{"compound": "wurtzite GaN", "space_group": "P63mc", "system": "As on N's site, charge 0, atom: N with 4 Ga at 1.96 Å, 5.2 Å from the defect", "method": "r2SCAN", "ground-state partial charge on nitrogen from Bader analysis [e]": -1.63, "shift in the QTAIM atomic charge of N from its value in the defect-free crystal [e]": -0.02}
{"compound": "β-Si3N4(0001) with 6.0 NH2 and 6.0 NH per nm²", "system": "surface N atom (bonded to H and Si, and to Ti of the adsorbate; donating an H bond to N; 0.1 Å above the adsorbate-free surface's top heavy atom) beside the adsorbed product of the step N-H* + Ti(OiPr)4 → N-Ti(OiPr)3* + iPrOH, coverage 0.67 per nm²", "method": "r²SCAN on r²SCAN+rVV10 geometries", "remark": "the product may have lower forms", "initial-state Bader charge of N (no core hole) [e]": -1.73, "net Bader charge of the core-ionized nitrogen atom, core-hole charge included [e]": -1.45}
{"compound": "gaseous tert-butylhydrazine (tBuNHNH2)", "system": "N atom (bonded to H, N and C), molecule in isolation", "method": "r²SCAN on r²SCAN+rVV10 geometries", "initial-state Bader charge of N (no core hole) [e]": -0.77, "net Bader charge of the core-ionized nitrogen atom, core-hole charge included [e]": -0.86}
{"compound": "O(2×2)/Ru(0001) surface with hcp-site O at 1/4 ML coverage", "system": "N atom (bonded to 3 Si) of intact adsorbed trisilylamine, coverage = 0.99/nm2", "method": "r²SCAN on r²SCAN+rVV10 geometries", "remark": "at best metastable, as a reacted form is lower", "initial-state Bader charge of N (no core hole) [e]": -2.29, "net Bader charge of the core-ionized nitrogen atom, core-hole charge included [e]": -1.75, "core-hole-induced increase in the adsorbate's Bader electron count (overestimates CT)": 0.49}
{"compound": "4H-SiC", "system": "B_Si-N_C complex, 4H polytype, charge 0, on the Si site with 4 C at 1.89 to 1.90 Å and the C site with 4 Si at 1.88 to 1.90 Å, atom: N with 3 Si at 1.80 Å, part of the defect", "method": "r2SCAN", "ground-state partial charge on nitrogen from Bader analysis [e]": -2.23}
{"compound": "(101) surface of α-cristobalite SiO2 with a single-silanol density of 4.9 nm⁻²", "system": "N atom (in a molecule with no bond to the surface; bonded to 3 H; accepting an H bond from O, donating an H bond to O) of intact adsorbed NH3, coverage = 0.61/nm2", "method": "r²SCAN on r²SCAN+rVV10 geometries", "initial-state Bader charge of N (no core hole) [e]": -1.26, "net Bader charge of the core-ionized nitrogen atom, core-hole charge included [e]": -1.25, "core-hole-induced increase in the adsorbate's Bader electron count (overestimates CT)": 0.12}
{"compound": "bare Si(100) p(2×2) surface with tilted dimers", "system": "N atom (bonded to 2 C and Si) of intact adsorbed SiH3(NiPr2), coverage = 0.85/nm2", "method": "r²SCAN on r²SCAN+rVV10 geometries", "remark": "at best metastable, as a reacted form is lower", "initial-state Bader charge of N (no core hole) [e]": -1.54, "net Bader charge of the core-ionized nitrogen atom, core-hole charge included [e]": -1.34, "core-hole-induced increase in the adsorbate's Bader electron count (overestimates CT)": 0.22}
{"compound": "clean Ir(111) surface", "system": "N atom (bonded to 2 C and Ti) of intact adsorbed Ti(NMe2)4, coverage = 0.98/nm2", "method": "r²SCAN on r²SCAN+rVV10 geometries", "initial-state Bader charge of N (no core hole) [e]": -1.24}
{"compound": "non-crystalline HfO2 confined between the (001) faces of two TaN electrodes", "system": "N atom (bonded to 6 Ta at 2.15 to 2.40 Å; 4.4 Å into the electrode from the electrode's outer plane) in a stack", "method": "r2SCAN", "remark": "one small model of the interface", "ground-state atoms-in-molecules (AIM) charge on N [e]": -1.81}
{"compound": "bare NiSi (010) substrate (Pnma axes, b < a, c)", "system": "N atom (bonded to 2 H and N) of intact adsorbed N2H4, coverage = 0.89/nm2", "method": "r²SCAN on r²SCAN+rVV10 geometries", "remark": "the thin slab distorts; the surface is metastable, as it has a lower form; at best metastable, as a reacted form is lower", "initial-state Bader charge of N (no core hole) [e]": -0.77, "net Bader charge of the core-ionized nitrogen atom, core-hole charge included [e]": -0.94, "core-hole-induced increase in the adsorbate's Bader electron count (overestimates CT)": 0.51}
{"compound": "bare TiN(100)", "system": "N atom (bonded to 2 C and Ta; N-C 1.44 Å, N-Ta 2.06 Å) of intact adsorbed Ta(NMe2)5, coverage 0.86 per nm²", "method": "r²SCAN on r²SCAN+rVV10 geometries", "remark": "the hole is probably overscreened in this small cell; a charge-transfer final state, so the main line may lie higher", "net Bader charge of the core-ionized nitrogen atom, core-hole charge included [e]": -1.18, "core-hole-induced increase in the adsorbate's Bader electron count (overestimates CT)": 0.83}
{"compound": "CdTe", "space_group": "F-43m", "system": "N on Te's site at the coherent twin boundary on (111), a rotation twin, charge -1", "method": "r2SCAN", "nitrogen Bader net charge at the nearest site to the fault plane [e]": -1.33, "nearest-neighbour distance of N at the site closest to the fault plane [Å]": 2.19, "net atomic charge of N from Bader analysis, far from the fault [e]": -1.32, "nearest-neighbor distance of N far from the fault [Å]": 2.189}
{"compound": "amorphous HfO2 with 6.7 OH groups/nm²", "system": "N atom (bonded to N, and to Hf of the surface) of intact adsorbed N2O, coverage = 0.84/nm2", "method": "r²SCAN on r²SCAN+rVV10 geometries", "remark": "one small patch, and a learned potential made the glass", "initial-state Bader charge of N (no core hole) [e]": 0.33}
{"compound": "alpha-Ge", "system": "Al_Ge-N_Ge complex, at the measured lattice, charge 0, atom: N with 1 Al at 2.01 Å and 3 Ge at 2.11 to 2.12 Å, part of the defect", "method": "r2SCAN", "ground-state partial charge on nitrogen from Bader analysis [e]": -1.56}
{"compound": "bare hexagonal La2O3(0001) surface", "system": "N atom (in C2H6N; bonded to 2 C, and to 2 La of the surface) of the adsorbed product of the step SiMe3(NMe2) → SiMe3* + NMe2*, coverage = 0.83/nm2", "method": "r²SCAN on r²SCAN+rVV10 geometries", "remark": "the product may have lower forms; a little less sure, as it converged slowly", "net Bader charge of the core-ionized nitrogen atom, core-hole charge included [e]": -1.19, "core-hole-induced increase in the adsorbate's Bader electron count (overestimates CT)": 0.25}
{"compound": "H-terminated Si0.5Ge0.5(100)-(2×1) (one H per dimer atom)", "system": "N atom (in N2, which has no bond to the surface; bonded to N; one of 2 alike) of reacted N2O (split into N2 (with no bond to the surface) and O (on Si)), coverage = 0.82/nm2", "method": "r²SCAN on r²SCAN+rVV10 geometries", "remark": "one random arrangement of the alloy; other products may be lower; less sure, as electrons probably drifted into a level that the hole pulls down; a charge-transfer final state, so the main line may lie higher", "net Bader charge of the core-ionized nitrogen atom, core-hole charge included [e]": -0.58, "core-hole-induced increase in the adsorbate's Bader electron count (overestimates CT)": 0.66}
{"compound": "bare α-Al2O3(0001)", "system": "N atom (in C2H6N; bonded to 2 C, and to Al of the surface) of the adsorbed product of the step SiMe2(NMe2)2 → SiMe2(NMe2)* + NMe2*, coverage 0.73 per nm²", "method": "r²SCAN on r²SCAN+rVV10 geometries", "remark": "the product may have lower forms", "initial-state Bader charge of N (no core hole) [e]": -1.46, "net Bader charge of the core-ionized nitrogen atom, core-hole charge included [e]": -1.29, "core-hole-induced increase in the adsorbate's Bader electron count (overestimates CT)": 0.13}
{"compound": "bare, unpassivated (110) RuAl", "system": "N atom (bonded to 2 H and N, and to Ru of the surface; one of 2 alike) of intact adsorbed N2H4, coverage = 1.00/nm2", "method": "r²SCAN on r²SCAN+rVV10 geometries", "initial-state Bader charge of N (no core hole) [e]": -0.80, "net Bader charge of the core-ionized nitrogen atom, core-hole charge included [e]": -1.02, "core-hole-induced increase in the adsorbate's Bader electron count (overestimates CT)": 0.69}
{"compound": "indium gallium zinc oxide InGaZnO4", "space_group": "P2/m, No. 10", "system": "F_O-N_O complex, Ga and Zn ordered in rows, charge 0, on the O site with 2 Ga at 1.88 to 2.15 Å and 2 Zn at 1.97 Å and the O site with 2 Ga at 1.89 to 1.90 Å and 2 Zn at 1.99 to 2.34 Å, atom: N with 2 Ga at 1.86 to 1.90 Å and 2 Zn at 1.96 to 2.02 Å, part of the defect", "method": "r2SCAN", "ground-state partial charge on nitrogen from Bader analysis [e]": -1.55}
{"compound": "Nb", "space_group": "Im-3m", "system": "interstitial N, most stable site, N next to 6 Nb", "method": "r2SCAN", "q_Bader(N) [e]": -1.71, "QTAIM atomic basin volume of N [Å³]": 9.7}
{"compound": "non-crystalline Al2O3 confined between the (001) faces of two TiN electrodes", "system": "N atom (bonded to 6 Ti at 2.11 to 2.13 Å; 4.2 Å into the electrode from the electrode's outer plane) in a stack", "method": "r2SCAN", "remark": "one small model of the interface; the stack has a lower, rebuilt form", "ground-state atoms-in-molecules (AIM) charge on N [e]": -1.82}
{"compound": "monoclinic ZrO2", "space_group": "P21/c, No. 14", "system": "Cl_O-N_O complex, charge 0, on the O site with 3 Zr at 2.05 to 2.16 Å and the O site with 4 Zr at 2.15 to 2.27 Å, atom: N with 4 Zr at 2.12 to 2.21 Å and 4 O at 2.56 to 2.72 Å, part of the defect", "method": "r2SCAN", "ground-state partial charge on nitrogen from Bader analysis [e]": -1.67}
{"compound": "adsorbate-free CoSi2(111) cut to expose an intact Si-Co-Si sandwich layer", "system": "N atom (in C3H10AlN; bonded to 3 C and Al) of reacted AlH3(NMe3) (split into C3H11AlN (on Co and Si) and H (on Co)), coverage = 0.91/nm2", "method": "r²SCAN on r²SCAN+rVV10 geometries", "remark": "other products may be lower", "initial-state Bader charge of N (no core hole) [e]": -1.29}
{"compound": "non-crystalline HfO2 confined between the (001) faces of two TiN electrodes", "system": "N atom (bonded to 5 Ti at 2.05 to 2.14 Å; in the electrode's outer plane) in a stack", "method": "r2SCAN", "remark": "one small model of the interface; the stack has a lower, rebuilt form", "ground-state atoms-in-molecules (AIM) charge on N [e]": -1.70}